DFT results

According to PBE+D3(BJ), NbWSe3S (#8) has an enthalpy of mixing ΔH_mix from the Pm end members NbWS4 and NbWSe4 of 6.337 meV per atom.